Simulation summary

Ca2FeNi3P4 in P-4m2 by PET-OMat-S (machine-learned potential) (remark: not the ground state) => formation energy from the elements -0.79 eV atom⁻¹